Simulation summary

monoclinic MnLi$_2$F$_5$ (space group C2/c) by r2SCAN+U -> elastic constant (C46) -1.6 GPa